{"formula": "Sr2NbSnO6", "sg": "I4/m", "xc": "RPBE", "average DOS within approximately ±0.2 eV of the Fermi level [states/eV per atom]": 0.190}